Task: estimate the HSE06-D3(BJ)//r2SCAN+rVV10 result for the etch step (*Si)2(*SiF)SiF + MeOH(g) → (*Si)2(*SiF)Si(OCH3) + HF(g) (MeOH replacing F) on F-terminated Si(100)-(2×1) (one F per dimer atom) (1.18 nm² cell) (remark: r2SCAN+rVV10 missed its lab check on barriers).
Answer: activation barrier (from the adsorbed state) 0.85 eV, transition-state energy (relative to the separated reactants) 0.38 eV, reverse barrier (from the adsorbed products) 0.78 eV and overall barrier (largest rise from any state to a later one, desorption included) 0.85 eV

Q: What does ωB97M-V//r2SCAN+rVV10 give for the reaction RuO4 → RuO4 (which only trades O with the surface, and is left with no bond to it) on amorphous SiO2 with 4.1 Si-CH3 groups/nm² (1.45 nm² cell) (remark: r2SCAN+rVV10 missed its lab check on barriers; a lower path may exist; a lower, reacted state exists; its electronic state is in doubt; may include the release of crowding strain; one patch of a glass that a learned potential made; the saddle may be that of another motion; the slab may have a lower form)?
A: The activation barrier (from the adsorbed state) is 2.65 eV.